Simulation summary

Calculations on single-layer h-BN (no substrate) with Cd_B next to V_N with rev-vdW-DF2 (remark: depends on the cell's size; not checked against measurements) yield a formation energy when neutral (from hcp Cd, α-B and N2 gas) of 9.06 eV.
With HSE06 hybrid DFT, we obtain for Mo_W in freestanding 1L WSe2 (2H phase, biaxial strain ε = −2%) (remark: not checked against measurements) a neutral formation energy from bcc Mo and bcc W of -0.39 eV.
Calculations on Sc on S's site in free-standing monolayer 2H-MoS2 with HSE06 hybrid DFT (remark: not checked against measurements) yield a formation energy in the neutral charge state with hcp Sc and α-S as references of 1.63 eV.